Computed values

[DFT-PBEsol] NbV2C (space group Cmcm): elastic Debye temperature = 664.4 K
[BEEF-vdW] TaRh (space group P4/mmm): density of states within about 0.2 eV of the Fermi level = 0.794 states/eV per atom, mean Fermi velocity = 5.909 10⁵ m/s, shear modulus (Hill average) = 84.87 GPa, Young's modulus (Hill average) = 227.0 GPa, elastic constant C11 = 383.6 GPa, elastic constant C12 = 134.2 GPa
[DFT-HSE06] Cs2Li4Br5Cl (space group I-42m), at 1.5 GPa: calculated band gap = 6.10 eV
[DFT-r2SCAN] Sr3MgO (space group Pm-3m): volume = 29.9 Å³/atom
[DFT-PBEsol] Al4SnSiTe2 (space group I-4) (remark: doubtful): static dielectric constant = 14.7
[DFT-HSE06] Cu5Sn (space group C2): calculated band gap = 0.00 eV [measured: Cu5Sn (phase not stated): band gap = 0 eV (metallic, no gap)]
[vdW-DF-cx] NbMo4Pt2Ru (space group P-4m2): density of states within about 0.2 eV of the Fermi level = 0.732 states/eV per atom
[MS-B86bl] Cu2Ga2SeTe3 (space group C2): formation energy = -0.29 eV/atom
[r2SCAN+D3(BJ)] NbOClBr2 (space group C2), -1.6% uniaxial strain along [100]: lattice constant a = 12.80 Å, lattice constant b = 3.901 Å, lattice constant c = 11.22 Å, density = 4.051 g/cm³, mean distance to the nearest neighbour = 2.193 Å, shortest distance from Nb to its first shell of neighbours = 1.778 Å
[DFT-PBEsol] SrCaMgTeO6 (space group Cm): bulk modulus = 130 GPa
[DFT-PBEsol] Pt4Sb (space group I4/m): lowest optical phonon at the zone centre (negative if imaginary) = 80.92 cm⁻¹
[SevenNet-l3i5 (machine-learned potential)] BaPd2Ga (space group R-3m): lowest optical phonon at the zone centre (negative if imaginary) = 49.17 cm⁻¹
[HSE12s] Ag2Cu (space group I4/mmm): calculated band gap = 0.00 eV
[SCAN] NiSi2 (space group P4/mmm): density of states within about 0.2 eV of the Fermi level = 0.358 states/eV per atom, mean Fermi velocity = 6.567 10⁵ m/s
[DFT-r2SCAN] ordered Sn0.2Ge0.4Si0.4 (space group R3m): lowest optical phonon at the zone centre (negative if imaginary) = 46.44 cm⁻¹, mean lattice thermal conductivity at 300 K = 42.13 W/(m K), lattice thermal conductivity across the c axis at 300 K = 48.16 W/(m K), lattice thermal conductivity along the c axis at 300 K = 30.08 W/(m K), mean lattice thermal conductivity at 300 K with a single isotope of each element = 51.34 W/(m K)
[DFT-PBEsol] SrCrF6 (space group P312): magnetic moment = 0.25 μB/atom